Calculated properties

trigonal K₂Sn₂CS [P3m1, no. 156] | GGA-PBE | lattice constant a 3.743 Å | lattice constant c 12.70 Å | density 3.877 g/cm³ | mean distance to the nearest neighbour 2.689 Å